First-principles data

crystal  space group  case  theory  remark  result
indium zinc oxide (amorphous, 2 In per 1 Zn)  -  In atom (bonded to 6 O; to 5 O without the defect; 3.71 Å from the defect) at an O vacancy holding one H (charge -1; as H on metal; the missing O was bonded to 3 In; nearest metals In at 1.7 Å, In at 1.9 Å, In at 2.2 Å, In at 3.3 Å and In at 3.7 Å)  DFT-r2SCAN  not checked against measurements; a learned potential made the glass; it may ionize in a larger cell; metals trap two of the electrons, and in HSE06 such forms are almost never as stable as charge +1; without the cell's charged background, about 0.2 eV higher per unit of positive charge; with the core hole its sign may differ  initial-state chemical shift of the In 1s binding energy from its mean in the defect-free film 0.21 eV; initial-state In 1s core-level binding energy shift relative to the same atom in the defect-free structure 0.01 eV
cubic boron nitride  -  complex formed by a S atom occupying a N lattice site and a N vacancy, at the global minimum of its migration energy profile  DFT-r2SCAN  the pair may not be bound; not checked against measurements  trace of the relaxation volume tensor for q = +2, E_F at the VBM 8.7 Å^3; relaxation volume for q = +2, E_F at the CBM 9.8 Å^3
Si–O cleavage reaction Si(CH3)(OH)2–OSi(OH)3 + OH⁻ + N(CH3)4⁺ in water (cluster model of low-κ OSG)  -  3 extra explicit H2O, [preassociated etchant] = 1 M, associative mechanism  PBE0-D3(BJ)/SMD//B3LYP-D4  this method missed its lab check  G(reactant complex) − G(separated reactants) at 25 °C -36.9 kJ/mol; G(TS1) − G(separated reactants) for Si–O formation at 25 °C 29.4 kJ/mol; ΔG of the adduct intermediate with respect to the separate reactants at 25 °C 16.5 kJ/mol; Gibbs free energy of TS2 (Si–O bond cleavage) relative to the separated reactants at 25 °C 40.0 kJ/mol; ΔG_PC relative to isolated reactants (T = 25 °C) -22.9 kJ/mol
indium gallium oxide (amorphous, 1 In per 1 Ga)  -  O atom (bonded to 3 In and 1 Ga; 3.83 Å from the defect) at two interstitial H from a split H2 (charge 0; as one H on metal and a hydroxyl; the metals nearest to either H are In at 1.8 Å, Ga at 2.3 Å, In at 2.7 Å, In at 2.7 Å and In at 2.8 Å)  LAK on r2SCAN geometries  such values missed their lab check; a learned potential made the glass  ¹⁷O C_Q -2.45 MHz
reaction TiCp2* → Ti(cyclo[CCHCHCHCH])(Cp)* + H* on Si-terminated TiSi(210) (axes b < c < a)  -  -  harmonic transition-state theory on r2SCAN+rVV10//rev-vdW-DF2  the same calculation in rev-vdW-DF2 missed its lab check on barriers; the surface itself rearranges  log10 k_fwd (s⁻¹) at 200 °C 9.4; log10 k_fwd (s⁻¹) at 300 °C 10.3; log10 k_fwd (s⁻¹) at 400 °C 10.9
amorphous In-Zn oxide (In:Zn = 1:2)  -  Zn atom (neighbours O at 1.88, 1.92, 2.03 and 2.06 Å; nearest metal Zn at 2.82 Å; 2.57 Å from the defect) at interstitial H (charge +1; as a hydroxyl; nearest metals Zn at 2.3 Å, Zn at 2.4 Å, In at 2.5 Å, Zn at 2.5 Å and Zn at 2.6 Å)  r2SCAN ΔSCF  not checked against measurements; a learned potential made the glass; without the cell's charged background, about 0.2 eV higher per unit of positive charge  ΔE_B(Zn 2p) with respect to the pristine-film Zn average 0.26 eV
interface-adjacent H interstitial in the HfO2/GaN(0001) heterostructure  -  interface 1: amorphous HfO2 on the (0001) Ga-terminated face of GaN, site 1.0 Å into the HfO2, bonded to 1 O at q = +1, to 2 Hf at q = -1  DFT-r2SCAN  one site in one model; the H stays a proton, with its electrons on the stack's own atoms; not converged with the cell's size; the same calculation in HSE06 missed its lab check  defect effective U parameter centered on charge state 0 -2.41 eV
amorphous indium gallium zinc oxide with an atomic ratio of In:Ga:Zn = 2:1:2  -  O atom (neighbours Ga at 1.84 Å (which has 4 O), Zn at 1.97 Å (3 O), In at 2.08 Å (4 O); 2.7 Å from the defect) at an O vacancy holding one H (charge +1; as H on metal; the missing O was bonded to 2 In and 1 Zn; nearest metals In at 2.0 Å, Zn at 2.1 Å, In at 2.1 Å, Zn at 2.9 Å and Ga at 3.6 Å)  LAK on r2SCAN geometries  such values missed their lab check; a learned potential made the glass  ¹⁷O C_Q 4.68 MHz; EFG tensor asymmetry 0.68
fluorinated monoclinic HfO2(-111), with 18.3 F per nm²  -  reaction Hf(tfac)* + F* + Htfac(g) → Hf(tfac)2* + HF(g) (tfac = trifluoroacetylacetonate) at a top Hf atom (originally bonded to 6 F; already out on the surface, 6.3 Å from its lattice site), in a rebuilt form of the surface, 1.31 nm² cell  RPBE//r2SCAN+rVV10  not checked against measurements; crowded by its periodic images; the surface has many rebuilt forms, and lower ones may exist; the surface is metastable, as it has a lower form  reaction energy for uptake of the ligand 0.36 eV
decomposition of surface-bound CH3CHCH2 to surface-bound CH2CHCH2 and hydrogen adatom on Ir(100)  -  -  r2SCAN+rVV10//rev-vdW-DF2  not checked against measurements  ΔE of reaction with adsorbates at infinite separation -0.67 eV
pristine (111) facet of Au  -  ordered monolayer of the amine C18H39N (R-NH2 → RNH2*, R = octadecyl), coverage 4.58 molecules nm⁻², 1 per surface cell  rev-vdW-DF2  this kind of calculation missed its lab check; such changes were mostly too negative; without the herringbone reconstruction  ΔΦ -2.65 eV
nickel disilicide (NiSi2)  Fm-3m  Os interstitial  optB86b-vdW on r2SCAN geometries  not checked against measurements; it pushes an atom of Ni off its site  solution energy of Os relative to bulk Os 0.74 eV